DFT results

1. low-density a-InGaZnO4 (ρ = 4.75 g/cm³), In atom (bonded to 5 O at 2.05 to 2.41 Å), defect-free, quenched sample 6: HSE06 on r2SCAN geometries (remark: such values missed their lab check, which had only other elements; a learned potential made the glass; the sign means little, as η is near 1) C_Q(¹¹⁵In) -272 MHz
2. amorphous In-Zn mixed oxide with a molar In-to-Zn ratio of 1:1, In atom (bonded to 5 O; to 4 O without the defect; 2.70 Å from the defect) at interstitial H (charge +1; as a hydroxyl; nearest metals Zn at 2.3 Å, Zn at 2.5 Å, In at 2.7 Å, Zn at 2.7 Å and In at 2.9 Å): HSE06 on r2SCAN geometries (remark: such values missed their lab check, which had only other elements; a learned potential made the glass; includes a lasting rearrangement of the glass; the sign means little, as η is near 1) C_Q(¹¹⁵In) -135 MHz
3. a-InGaZnO (In:Ga:Zn = 2:1:1), In atom (bonded to 6 O; 3.98 Å from the defect) at interstitial H (charge +1; as a hydroxyl; nearest metals Zn at 2.3 Å, Ga at 2.4 Å, Zn at 2.9 Å, Zn at 3.0 Å and In at 3.0 Å): LAK on r2SCAN geometries (remark: such values missed their lab check, which had only other elements; a learned potential made the glass; the structure isn't a minimum in HSE06) C_Q(¹¹⁵In) -181 MHz
4. amorphous In-Ga mixed oxide with a molar In-to-Ga ratio of 1:1, In atom (with a share of the trapped electrons; neighbours O at 2.16, 2.17 and 2.32 Å; nearest metal In at 2.93 Å; 1.85 Å from the defect) at an O vacancy (charge 0; the missing O was bonded to 2 In and 1 Ga; nearest metals In at 1.8 Å, In at 2.3 Å, Ga at 3.0 Å, Ga at 3.1 Å and Ga at 3.3 Å): r2SCAN (remark: such values missed their lab check, which had only other elements; a learned potential made the glass) C_Q(¹¹⁵In) -362 MHz, EFG asymmetry parameter η 0.81
5. a-InGaZnO (In:Ga:Zn = 10:1:1), In atom (with a share of the trapped electrons; neighbours O at 2.11, 2.14, 2.26 and 2.27 Å; nearest metal In at 3.11 Å; 1.75 Å from the defect) at an O vacancy holding one H (charge -1; as H on metal; the missing O was bonded to 4 In; nearest metals In at 1.7 Å, In at 1.9 Å, In at 2.2 Å, In at 3.1 Å and In at 3.7 Å): LAK on r2SCAN geometries (remark: such values missed their lab check, which had only other elements; a learned potential made the glass; it may ionize in a larger cell; metals trap two of the electrons, and in HSE06 such forms are almost never as stable as charge +1) C_Q(¹¹⁵In) 320 MHz, EFG asymmetry parameter η 0.80